Simulation summary

A Ga atom (with a share of the trapped electrons; neighbours O at 1.90, 1.94 and 1.97 Å; nearest metal In at 2.71 Å; 1.58 Å from the defect) at an O vacancy holding one H (charge -1; as H on metal; the missing O was bonded to 1 In and 2 Ga; nearest metals Ga at 1.6 Å, In at 1.6 Å, Ga at 2.2 Å, In at 3.1 Å and Ga at 3.6 Å) in InGaZnO4 (amorphous, quench rate = 3 K/ps) was studied in HSE06 on r2SCAN geometries (remark: such values missed their lab check; a learned potential made the glass; metals trap two of the electrons, and in HSE06 such forms are almost never as stable as charge +1), where its gallium-71 quadrupolar coupling C_Q equals -23.0 MHz and its EFG asymmetry parameter η equals 0.07.